{"formula": "thermal atomic layer deposition of PtSi from sequential Pt(CH3)2(CO)2 and Si3H8 pulses on the silicon-terminated PtSi(011) surface (lattice parameters b < a < c)", "case": "doses: 10 Pa for 2 s then 100 Pa for 10 s, with 5 s purges", "xc": "a mean-field microkinetic model on r2SCAN+rVV10//rev-vdW-DF2 (worse than guessing on published processes)", "remark": "this model missed its lab check; growth from the precursor alone may be false; the model has no sink for the precursor's carbon, so any that stays limits growth; saturation is unsure, as dense layers rebuild the surface; no growth of PtSi, with solid SiO2 favoured; that may be false, as this functional puts deposition too far uphill", "net Pt growth per cycle (200 °C) [atoms/nm²]": 0.00, "net Si growth per cycle (200 °C) [atoms/nm²]": 0.00}
{"formula": "thermal ALD of Pt on Pt(111) from PtF6, then NH3", "case": "doses: 10 Pa for 2 s then 100 Pa for 10 s, with 5 s purges", "xc": "a mean-field microkinetic model on optB88-vdW//rev-vdW-DF2 (worse than guessing on published processes)", "remark": "this model missed its lab check; saturation is unsure, as dense layers rebuild the surface; no growth of Pt, with solid PtF4 favoured; that may be false, as this functional puts deposition too far uphill; the outcome rests on a by-product's vapour pressure, which is very unsure", "net Pt growth per cycle (100 °C) [atoms/nm²]": 0.00}